First-principles data

- ordered Rb₂Se₀.₅Te₀.₅ (R-3m): PET-OMat-S+D3(BJ) (machine-learned potential) (remark: without LO-TO splitting) ω_max(Γ) 104 cm^-1
- Zn₃BeO₄ (P-4m2): MACE-MPA-0+D3(BJ) (machine-learned potential) (remark: without LO-TO splitting) ω_max(Γ) 745 cm^-1
- C4SiGe5 (Cm): PBEsol (remark: without LO-TO splitting) ω_max(Γ) 986 cm^-1
- GaCuRhCa₂ (Imm2): r²SCAN (remark: without LO-TO splitting) ω_max(Γ) 231 cm^-1
- CdNaKO₂ (C2/m), fixed RbNaCdO₂ cell: B3LYP (remark: without LO-TO splitting) ω_max(Γ) 463 cm^-1
- A15 IrV₃ (Pm-3n), +3.6% (111) biaxial strain: HSE06 (remark: without LO-TO splitting) ω_max(Γ) 303 cm^-1
- Cs4BaSr3Bi4 (I-42m), +0.8% biaxial strain in the (001) plane: HSE06 (remark: without LO-TO splitting) ω_max(Γ) 131 cm^-1
- Ti4NbCu3 (P4/mmm): r²SCAN (remark: doubtful; without LO-TO splitting) ω_max(Γ) 280 cm^-1